Calculated properties

CsK4Br5 (space group Immm); r2SCAN+rVV10; electron density-of-states effective mass: 0.39 m_e; effective density of states at the conduction band edge at 300 K: 6e+18 cm⁻³; E$_{CB2}$ − E$_{CB1}$: 0.92 eV; hole eff. mass: 2.2 m_e; density of states effective mass of holes: 8.1 m_e; effective valence band density of states (300 K): 5.8e+20 cm⁻³
ZrKF$_{5}$ (space group P$\bar{1}$); r2SCAN; electron density-of-states effective mass: 12 m_e; effective density of states at the conduction band edge at 300 K: 1.1e+21 cm⁻³; E$_{CB2}$ − E$_{CB1}$: 0.02 eV; hole eff. mass: 44 m_e; density of states effective mass of holes: 20 m_e; effective valence band density of states (300 K): 2.2e+21 cm⁻³